When the second transition state in the aqueous cleavage of the Mo-N bond of MoO2(OH)-NHMoO2OH (a cluster model of the oxidised surface of a nitride of Mo) by HO2⁻ (keeping its O-O bond) (3 further explicit waters, etchant at 1 mol/L, a path on which the metal first binds the new group; at this point: H transfer) is calculated with ωB97M-V/SMD//B3LYP-D4, the Mo-N Wiberg bond order (bond to the leaving group) is 0.46, the intrinsic atomic orbital charge on the central Mo is 1.81 e and the intrinsic atomic orbital charge on the leaving N is -0.94 e.